First-principles data

Formula & Space group & System & Functional & Remark & Result & measured \\
\hline
LiCaGaAsS & R-3m & - & HSE06 hybrid DFT & - & theoretical E_gap 1.58 eV & - \\
Ba4 Ca1 Cd3 Mo4 O24 Sr4 & No. 2 & (113) surface plane, against: GaAs & HSE06, as a correction to r2SCAN & about 1.7 eV less on a face of like energy & ionisation energy calculated with HSE06 6.82 eV; electron affinity (EA) from the HSE06 hybrid functional 3.09 eV & - \\
Ag2 Cl6 Hf1 & No. 162 & - & r2SCAN+rVV10 & - & atomic volume 23.7 Å3/atom & - \\
Ba1 Cu1 Pd1 & No. 74 & - & a learned potential, on slabs that it relaxed and DFT didn't & - & Wulff-averaged surface energy from slabs optimized by a machine learning interatomic potential without DFT relaxation 0.64 J/m²; surface area share of the dominant form in the equilibrium morphology (slabs relaxed by ML potential, not DFT) 18 %; equilibrium crystal shape (ECS) flatness (slabs relaxed by ML potential, not DFT) 1.03; elongation of the Wulff construction from slabs optimized with a machine learning interatomic potential but not with DFT 1.02; Wulff particle sphericity Ψ (surface slabs relaxed by a machine-learning force field, not DFT) 0.97 & - \\
Al7 As16 Ga8 Y1 & No. 121 & - & HSE06 hybrid DFT & - & ΔEf -0.54 eV per atom & - \\
Be2GaPN4 & Pmn21 & interstitial Na & the study of a defect (r2SCAN, against HSE06's band edges) & - & mid-gap defect formation energy in the most favourable chemical-potential limit 5.36 eV; interstitial incorporation energy of sodium from its elemental phase, with the Fermi level at the centre of the band gap 5.19 eV & - \\
Hf3 Li2 N4 & No. 186 & - & r2SCAN meta-GGA & - & atomic volume 10.7 Å3/atom & - \\
Ag1 Se2 Tm1 & No. 62 & - & HSE06 hybrid DFT & 4f levels left out & theoretical E_gap 2.67 eV & - \\
Nb9 O16 Rb4 & No. 42 & - & r2SCAN meta-GGA & - & ΔEf -2.47 eV per atom & - \\
As2 B9 Na1 P8 & No. 21 & - & HSE06 hybrid DFT & - & theoretical min. direct gap 1.74 eV & - \\
GeSi19C20 & Pm & - & r2SCAN+rVV10 & - & B0 228 GPa & - \\
Ca2 Co1 Mo1 O6 & No. 14 & - & r2SCAN+U & - & total magnetic moment per atom 0.00 μ_B/atom & - \\
Al1 Hf2 W3 & No. 194 & (10-11) surface plane & r2SCAN meta-GGA & - & E_surf 2.77 J/m² & - \\
Heusler TbCu2In & - & - & r2SCAN meta-GGA & - & B0 96 GPa & - \\
Ca5 O10 Si2 & No. 14 & - & HSE06 hybrid DFT & - & total magnetic moment per atom 0.00 μ_B/atom & - \\
Cs6As2Se7 & P21/m & - & HSE06+D3 & - & theoretical E_gap 1.89 eV & - \\
Pb2O3 & R-3 & (0001) surface, slab: large & the study of adsorption in HSE06+D4 (starting from r2SCAN's structures) & - & E_ads of OH (HSE06+D4) 2.25 eV & - \\
Mo4 O17 V2 & No. 2 & - & r2SCAN meta-GGA & - & B0 94 GPa & - \\
Al4 Cu9 Sr1 & No. 140 & (211) surface plane & r2SCAN meta-GGA & - & E_surf 1.51 J/m² & - \\
Hf2BN & R-3m & - & r2SCAN meta-GGA & - & atomic volume 12.4 Å3/atom & - \\
Al1 O4 W1 & No. 14 & - & r2SCAN+U & - & shear modulus 140 GPa; elastic modulus 353 GPa & - \\
Al1 Cu1 S1 Se1 & No. 24 & - & DD-r2SCANH with spin-orbit coupling & - & theoretical E_gap 2.94 eV & - \\
BaBiSe2F & P4/nmm & - & optB86b-vdW & - & total magnetic moment per atom 0.00 μ_B/atom & - \\
B1 In1 Ti3 & No. 221 & - & r2SCAN meta-GGA & - & total magnetic moment per atom 0.00 μ_B/atom & - \\
Al1 Si1 Zr1 & No. 63 & - & r2SCAN meta-GGA & - & ΔEf -0.56 eV per atom & - \\
Ca4 Na6 O26 S6 & No. 143 & - & r2SCAN meta-GGA & - & ρ_calc 2.85 g/cm3; decomposition energy (negative if stable) 4 meV atom⁻¹; cohesive energy 4.69 eV per atom & - \\
spinel sodium molybdate & - & - & r2SCAN+rVV10 & - & ρ_calc 3.74 g/cm3; decomposition energy (negative if stable) -100 meV atom⁻¹; cohesive energy 5.07 eV per atom & density = 3.6 g/cm³ (cubic, H1_1 type) \\
Hg1 Ra1 Te2 & No. 140 & - & G0W0 with spin-orbit coupling & - & theoretical E_gap 1.08 eV & - \\
F48 Pb1 S7 Sn32 & No. 146 & - & optB86b-vdW & - & ρ_calc 5.07 g/cm3; decomposition energy (negative if stable) 75 meV atom⁻¹ & - \\
Cu2 O9 Y4 & No. 114 & - & r2SCAN+U & - & ΔEf -2.84 eV per atom & - \\
Ba3 Cs1 I6 & No. 11 & - & r2SCAN+rVV10 & - & ρ_calc 4.55 g/cm3; decomposition energy (negative if stable) 50 meV atom⁻¹; cohesive energy 3.51 eV per atom & - \\
Hg2TeSe & Pmn21 & - & r2SCAN+rVV10 & - & ρ_calc 8.47 g/cm3; decomposition energy (negative if stable) 62 meV atom⁻¹; cohesive energy 1.82 eV per atom & - \\